DFT results

[B2GP-PLYP-D3(BJ)//ωB97X-D3(BJ)] gaseous MgH(iPr), name: hydrido(isopropyl)magnesium (remark: not checked against measurements): vertical ionization energy = 8.15 eV, adiabatic ionization energy = 7.50 eV, adiabatic electron affinity = 0.13 eV, anion vertical detachment energy = 0.58 eV
[r2SCAN on r2SCAN+rVV10 geometries] Si4O5N2 in the amorphous state, one NO molecule, at one cell's lowest site, centred 2.89 Å from the nearest atom of the undisturbed glass, closest contact N to O 2.88 Å (remark: not checked against measurements; a learned potential made the glass; the search can miss sites where the gas takes an electron or reacts): solution energy (from the free gas, negative if bound) = -0.12 eV
[transition-state theory on r2SCAN+rVV10] Cu2O(100) with 5.6×10¹⁴ cm⁻² bridging OH (copper native oxide model), reaction O-H* + HfCl4 → O-HfCl3* + HCl at a full inhibitor layer of acetylacetone (enol) (bound by Hacac + OH* → C5H7O2* + H2O; 2.8 per nm²), 1.43 nm² cell, gas at 10 Pa (remark: not checked against measurements; with estimated vibrations): Arrhenius activation energy of the reaction from the adsorbed state (250 °C) = 0.60 eV, log10 of the prefactor of the reaction from the adsorbed state in s⁻¹ (250 °C) = 11.9, log10 of the rate constant of the reaction from the adsorbed state in s⁻¹ (250 °C) = 6.2, log10 of the reverse rate constant in s⁻¹ (250 °C) = 11.1, log10 of the reaction probability per collision (250 °C) = -8.2
[PBEsol + Boltzmann transport with a constant mean free path] tetragonal Lu2Ni2In (P4/mbm), r2SCAN structure (remark: the same calculation in r2SCAN missed its lab check): ordinary weak-field Hall coefficient at 295 K (negative if electron-like) (field along a) = -0.893 ×10⁻¹⁰ m³/C, ordinary weak-field Hall coefficient at 295 K (negative if electron-like) (field along c) = -1.47 ×10⁻¹⁰ m³/C, ordinary weak-field Hall coefficient at 295 K (negative if electron-like) (averaged over directions) = -1.09 ×10⁻¹⁰ m³/C
[rev-vdW-DF2] B2 on the Al/Sc-terminated (111) surface of Al3Sc (remark: the surface itself rearranges; an adsorbed atom has sunk below the surface): shortest bond from adsorbate B to surface Al = 2.19 Å, shortest bond from adsorbate B to surface Sc = 2.51 Å, B-B bond length within the adsorbate = 1.68 Å
[PBE0-D3(BJ)] gas-phase reaction InH3(CO) → InH3 + CO: In-C distance to the leaving ligand in the reactant = 2.569 Å, total Wiberg-Mayer bond order to the leaving ligand = 0.40, relaxed force constant of the bond that breaks = 22 N/m, Bader charge on the leaving ligand in the reactant = 0.03 e, electronic dissociation energy to unrelaxed fragments = 32 kJ/mol
[r2SCAN+rVV10] regular Si-O bond near the interface of SiO2 on Si(001), 0.7 Å into the amorphous SiO2 from interface 1, total charge 0, reaction: among the atoms of Si-O + H2O, a step that breaks O-H and forms Si-O and O-H (remark: one path at one site in one model; the reactants have a lower arrangement; not checked against measurements): energy of the initial state relative to the neutral site alone and H2O in the gas = -0.05 eV
[HISS] diamond-cubic germanium, pair made of a substitutional N dopant and a vacancy (NGe–VGe), net spin 0 μB at charge -1 and 1 μB at charge -2 (remark: the spin is unsure; such values missed their lab check): relaxation energy (charge -1, from the geometry of charge -2) = 0.11 eV, Huang Rhys factor (charge -1, from the geometry of charge -2) = 11, effective phonon energy (charge -1, along the -1/-2 configuration coordinate) = 10 meV, relaxation energy (charge -2, from the geometry of charge -1) = 0.13 eV, Huang Rhys factor (charge -2, from the geometry of charge -1) = 12, effective phonon energy (charge -2, along the -1/-2 configuration coordinate) = 11 meV
[ωB97M-V/C-PCM//B3LYP-D4] the aqueous cleavage of the Si-O bond of Si(CH3)-O at a corner of the cage Si4O6, whose other corners bear H (a cluster model of a low-k organosilicate) by acid hydrolysis with H3O⁺, 3 further explicit waters, etchant at 1 mol/L, direct path with no adduct (remark: this method missed its lab check; probably too high, as the hydronium must stay beside the bond): Gibbs energy of the reactant complex relative to the separated reactants (25 °C) = 36.1 kJ/mol, Gibbs energy of the transition state relative to the separated reactants (Si-O forms, Si-O breaks and 2 H transfers, 25 °C) = 79.7 kJ/mol, Gibbs energy of the product complex relative to the separated reactants (25 °C) = -12.4 kJ/mol
[binary-encounter-Bethe (BEB) theory on Hartree-Fock orbitals with an ωB97M-V threshold] gaseous LuF2, name: lutetium difluoride (remark: not checked against measurements; Hartree-Fock's electronic state may differ from DFT's): peak total electron-impact ionization cross section = 5.91 Å², electron energy at the peak of the ionization cross section = 104 eV
[r2SCAN+rVV10] h-boron nitride (P6_3/mmc), Re-for-B substitution (ReB): distance from the Re atom to its nearest neighbour, N (charge +2) = 1.87 Å, displacement of the Re atom from the lattice site (charge +2) = 1.18 Å, distance from the Re atom to its nearest neighbour, N (charge +1) = 1.89 Å, displacement of the Re atom from the lattice site (charge +1) = 1.29 Å, distance from the Re atom to its nearest neighbour, N (charge 0) = 1.93 Å, displacement of the Re atom from the lattice site (charge 0) = 1.41 Å
[HSE06 (relaxed in HSE06) + transition-state theory with r2SCAN prefactors] oxygen vacancy in 2:1:3 amorphous In-Ga-Zn oxide (In:Ga:Zn cation ratio), 162-atom sample no. 2 (remark: a learned potential made the glass; not checked against measurements; the highest saddle's energy is only estimated; corrected for the glass's own relaxation): log10 of the defect's diffusivity in cm²/s (at 300 °C, Fermi level at the conduction band minimum, with trapping at charge 0) = -8.0
[LAK + Boltzmann transport with a constant mean free path] hexagonal La7Pd3 (P6_3mc), r2SCAN structure (remark: the same calculation in r2SCAN missed its lab check): ordinary weak-field Hall coefficient at 295 K (negative if electron-like) (field along a) = 3.27 ×10⁻¹⁰ m³/C, ordinary weak-field Hall coefficient at 295 K (negative if electron-like) (field along c) = -16.0 ×10⁻¹⁰ m³/C, ordinary weak-field Hall coefficient at 295 K (negative if electron-like) (averaged over directions) = -3.15 ×10⁻¹⁰ m³/C
[r2SCAN+rVV10] Er-doped tetragonal (P42/nmc) Hf0.5Zr0.5O2 with Er on 6.25% of cation sites and compensating vacancies on 1.56% of O sites, clamped to the polar phase's (111) plane at -2% biaxial strain, in its own lowest orientation, one quasi-random Hf15Zr15Er2O63 cell (remark: not checked against measurements; the tetragonal cell is distorted, and is tetragonal only on average): mean optical permittivity = 4.84
[optB86b-vdW] parallel bilayer of WS2 on MoS2 sliding from AbA BcB to AbA CaC stacking, sites lettered from the bottom, anions in capitals, strained to a common lattice (remark: not checked against measurements): lattice constant = 3.165 Å, change in the electrostatic potential step (vacuum above minus below) = 115.9 mV, switchable 2D polarization (half the magnitude of the change in the vertical dipole per area) = 0.513 pC/m
[HSE06 hybrid DFT] substitutional In on an Al site near the amorphous Al2O3/amorphous InGaZnO4 interface, 5.1 Å into the amorphous Al2O3 from interface 1, at a site bonded to 5 O (remark: one site in one model; shallow levels aren't counted): stable charge across the gap of amorphous InGaZnO4 = 0.00 e